First-principles data

BaSrP₄N₈ in #44 by DFT (r2SCAN) -> shear modulus μ 101 GPa, elastic modulus 245 GPa
LiAlVO3 in C2/m by DFT (r2SCAN) -> atomic volume 8.7 Å³/atom
monoclinic Cu$_2$O(SeO$_4$) in #12 by DFT (r2SCAN) -> net magnetization 0.00 μ_B/atom
orthorhombic RbSrTiNbO$_6$ in #31 by DFT (r2SCAN) -> net magnetization 0.00 μ_B/atom